Simulation summary

Compound  System  Functional  Remark  Result
Si(100)-(2×1), with one H on each dimer atom  etch step (*Si)2(*SiH)SiH + Cl2(g) → (*Si)2(*SiH)SiCl + HCl(g) (Cl2 replacing H), 1.18 nm² cell  r2SCAN+rVV10  -  equilibrium length of the newly formed Si-Cl bond in the optimized product structure 2.08 Å
amorphous Si<sub>3</sub>N<sub>4</sub> with NH<sub>2</sub> and NH surface densities of 4.3 and 4.3 nm⁻²  etch step (*N)3Si(NH2) + HCl(g) → (*N)2SiCl(NH2) + *NH (HCl breaking the Si-N back bond), surface Si with pre-reaction bonds to N of 1.72, 1.75, 1.77 and 1.77 Å, of which the 1.77 Å one breaks, lateral cell area 1.16 nm²  r2SCAN+rVV10  its edge-sharing tetrahedra may be unusually reactive; one patch of a glass that a learned potential made; one site of one small amorphous model; the surface is metastable, as it has a lower form  Si–Cl distance of the newly created bond at the product geometry 2.08 Å; N–H distance of the newly created bond at the product geometry 1.02 Å
noncrystalline SiO<sub>2</sub> surface with 4.1 OH per 100 Å²  etch step (*O)3SiCl + HCl(g) → (*O)2SiCl2 + *OH (HCl breaking the Si-O back bond), initial d(Si-O) = 1.61, 1.62, 1.64 Å and d(Si-Cl) = 2.04 Å at the reacting Si, 1.64 Å bond broken, cell area 1.45 nm²  r2SCAN+rVV10  one patch of a glass that a learned potential made; one site of one small amorphous model; the reference surface relaxed to a lower form; the surface is metastable, as it has a lower form  Si–Cl distance of the newly created bond at the product geometry 2.04 Å; O–H distance of the newly created bond at the product geometry 0.97 Å
Si<sub>0.5</sub>Ge<sub>0.5</sub>(100)-(2×1) surface, each dimer atom capped by one Cl  etch step (*Si)SiCl3 → *SiCl + SiCl2(g) (SiCl2 leaving; once the site has reacted with 2 Cl2), surface unit cell of 1.22 nm²  r2SCAN+rVV10  includes the strain of a crowded layer; one random arrangement of the alloy  equilibrium length of the newly formed Si-Cl bond in the optimized product structure 2.09 Å